First-principles data

ordered Hf0.5Zr0.5O2 in P-1, manganese interstitial, ordered alloy, under the most favorable growth conditions for the defect, Δμ_Mn = 0 eV relative to the elemental phase | r2SCAN with HSE06 band edges (remark: a lower state may be missing; the defect may not keep this charge in a larger cell; not checked against measurements) | formation energy E_f of the defect with charge -3 for a Fermi level at the top of the valence band: 18.90 eV
ordered Mg0.5Zn0.5O in Pmc2_1, tin at the magnesium position, ordered alloy, at the chemical-potential limit that minimizes the defect formation energy, μ_Sn = 0 eV and μ_Mg = -3.09 eV referenced to the elements | r2SCAN with HSE06 band edges (remark: the host itself is unstable; the chemical potentials are unsure; not checked against measurements) | formation energy E_f of the defect with charge +1 for a Fermi level at the top of the valence band: -1.65 eV | formation energy E_f of the defect with charge 0 for a Fermi level at the top of the valence band: 1.30 eV
zircon (ZrSiO4), lithium at the zirconium position, at the chemical-potential limit giving the lowest formation energy, Δμ(Li) = -3.11 eV, Δμ(Zr) = -9.26 eV (elemental references) | r2SCAN with HSE06 band edges + a polaron self-interaction correction (remark: not checked against measurements) | formation energy E_f of the defect with charge -2 for a Fermi level at the top of the valence band: 9.73 eV
ordered Mg0.125Zn0.875Se in F-43m, lanthanum at the zinc position, ordered alloy, Wyckoff position 4b coordinated by 4 Se atoms at 2.47 Å on average, in the growth limit that minimizes the defect formation energy, with La and Zn chemical potentials of -3.31 and -0.01 eV referenced to the pure elements | r2SCAN with HSE06 band edges (remark: not converged with the cell's size; not checked against measurements) | formation energy E_f of the defect with charge +1 for a Fermi level at the top of the valence band: 0.17 eV | formation energy E_f of the defect with charge -1 for a Fermi level at the top of the valence band: 5.82 eV | formation energy (E_F = E_g/2): 1.42 eV
luzonite Ga0.75Al0.25As, sodium interstitial, ordered alloy, under the most favorable growth conditions for the defect, Δμ_Na = -0.63 eV relative to the elemental phase | r2SCAN with HSE06 band edges + a hydrogenic model with r2SCAN's band mass (remark: a lower state may be missing; not checked against measurements) | formation energy E_f of the defect with charge 0 for a Fermi level at the top of the valence band: 2.16 eV
tetragonal barium titanate, manganese at the titanium position, chemical potentials referenced to the elemental phases | HSE06 (remark: the perfect host is probably unstable at 0 K; a hybrid suits this metal reservoir poorly; not checked against measurements) | formation energy E_f of the defect with charge +1 for a Fermi level at the top of the valence band: 4.31 eV | formation energy E_f of the defect with charge 0 for a Fermi level at the top of the valence band: 4.67 eV | formation energy E_f of the defect with charge -1 for a Fermi level at the top of the valence band: 6.16 eV | formation energy E_f of the defect with charge -2 for a Fermi level at the top of the valence band: 8.19 eV | formation energy E_f of the defect with charge -3 for a Fermi level at the top of the valence band: 11.49 eV
ferroelectric lithium tantalate, iron at the tantalum position, at the chemical-potential limit giving the lowest formation energy, Δμ(Fe) = -2.65 eV, Δμ(Ta) = -8.51 eV (elemental references) | r2SCAN with HSE06 band edges (remark: an unsure finite-size correction; not checked against measurements) | formation energy E_f of the defect with charge +5 for a Fermi level at the top of the valence band: -2.16 eV
cubic SrTiO3 in Pm-3m, K on Sr's site, in the growth that favours it most, with chemical potentials relative to the elements of -2.27 eV for K and -5.83 eV for Sr | r2SCAN with HSE06 band edges (remark: the perfect host is probably unstable at 0 K; not checked against measurements) | formation energy E_f of the defect with charge -1 for a Fermi level at the top of the valence band: 1.76 eV | formation energy (E_F = E_g/2): 0.10 eV
zinc-blende CdTe in F-43m, Ge on Te's site, with the pure elements as reservoirs | HSE06 (remark: not checked against measurements) | formation energy E_f of the defect with charge -2 for a Fermi level at the top of the valence band: 5.43 eV